DFT results

formula & case & theory & remark & intrinsic activation energy of the surface step, from the adsorbed reactant [eV] \\
\hline
SiIOCH(CH₃)₂* dissociation to SiOCH(CH₃)₂* and I* on C54-phase TiSi₂(131) with mixed Si/Ti termination (indexed with a < b < c) & - & optB88-vdW//rev-vdW-DF2 & the same calculation in rev-vdW-DF2 missed its lab check; the top lies below the separated reactants or products & -0.01 \\
TaN(10-11) surface reaction Ta(CH₃O)₅(NH₃)* → Ta(CH₃O)₅(NH₂)* + H* (ε phase, N-terminated slab) & - & optB88-vdW//rev-vdW-DF2 & the same calculation in rev-vdW-DF2 missed its lab check; the barrier may be too low, as DFT didn't follow the whole path & 1.17 \\
loss of one F atom from adsorbed MoO₂F₂ to the Mo(110) surface, leaving MoO₂F* and F*, at an aluminum precoverage of 14.3 atoms per nm² & surface cell area 1.12 nm² & RPBE//rev-vdW-DF2 & an adsorbed state may be short-lived; it may split as it lands & 0.01 \\
elementary step SiH₂Cl₂* → SiH₂Cl* + Cl* on the Si termination of CoSi₂(111) at 5.4 nm⁻² Co precoverage & surface cell area 1.12 nm² & r²SCAN+rVV10//rev-vdW-DF2 & the same calculation in rev-vdW-DF2 missed its lab check on clean surfaces' barriers; may include the slab's own magnetism; an adsorbed state may be short-lived; it may split as it lands; the barrier may be far too high, as the path may not begin at the reactant's lowest pose; the program warned about an electronic state & 1.87 \\